a-SiO2 with a low mass density, one Cl2 molecule, at the migration bottleneck of one glass model, inside a ring with 9 Si and 9 O members, centred 2.82 Å from the nearest atom before gas insertion, tightest contact 2.96 Å from guest Cl to host O / transition-state theory on r²SCAN+rVV10 (remark: not checked against measurements; the glass is a bond-switching model; may hold only below about 10^3 Pa; uncertain by an order of magnitude or more; a real film may be far more permeable) / log10 of that cell's dilute-gas permeability in mol/(m s Pa) at 25 °C: -14.9